Computed values

* Fe₂CoNi (Pmmm), (110) slab, 5.9-Å-thick slab: EAM (force field) surface energy σ 1.6 J/m^2
* CSi₇ (Pm): PW91 density of states within about 0.4 eV of the Fermi energy 0.057 states/eV per atom
* SiGe₃ (P4̄m2): PET-OMat-S (machine-learned potential) cell volume per atom 23 Å3/atom
* FeNiS₄ (P2/m): MACE-MPA-0 (machine-learned potential) cell volume per atom 14 Å3/atom
* SiGe3N4O2 (P1): MACE-MPA-0 (machine-learned potential) G_Hill 61.92 GPa, VRH Young's modulus 152.7 GPa, highest Γ-point phonon frequency of the simulation cell 915.6 cm⁻¹, energy relative to the composition-weighted average of Si₂N₂O and Ge₂N₂O in their Cmc21 forms 0.324 meV per atom, ν (Hill average) 0.233, vL (polycrystal) 6.630 km/s
* PdCo₃Ni₃AgIn₄ (Pm): DFT (PBE) (remark: doubtful: the cell and its end members may not have kept one structure) energy relative to the composition-weighted average of PdNi₆AgIn₄ and PdCo₆AgIn₄ in their Pmm2 forms 12.41 meV per atom
* RuPdSi₂ (P2₁), (001) slab, 4.7-Å-thick slab: HSE06 hybrid DFT electron affinity (EA) 4.5 eV
* TiSn₃S₇Se, 2D form: r2SCAN meta-GGA unit-cell parameter a 7.300 Å, cell length b 12.66 Å, thickness t measured between outermost atomic centres 3.031 Å